PBE gives SrGaSn (P6₃mc) a lowest plasma frequency of any direction of 2.55 eV, a highest plasma frequency of any direction of 4.91 eV, a root-mean-square Fermi velocity of 6.73 10⁵ m/s, a resistivity times mean free path of 27.2 10⁻¹⁶ Ω m², a resistivity times mean free path, along the best axis of 14.3 10⁻¹⁶ Ω m² and a resistivity times mean free path, along the worst axis of 49.8 10⁻¹⁶ Ω m².